Computed values

Task: estimate the r2SCAN result for Cd4S3Te in C2/m.
Answer: cell volume per atom 22 Å³ per atom

Q: What does PBEsol+SOC give for Fe4Co4PtNi in Amm2?
A: The density of states within about 0.2 eV of the Fermi energy is 1.081 states/eV per atom, the maximum local spin moment is 2.627 μB and the maximum absolute site-resolved orbital moment m_orb is 0.078 μB.

Q: What does GFN1-xTB (tight binding) give for SiGeC2 in P3m1 (at 2 GPa)?
A: The CBM effective mass is 0.78 m0.

Q: What does HSE06 give for Zr3PbC in Cmcm?
A: The density of states within about 0.2 eV of the Fermi energy is 0.357 states/eV per atom.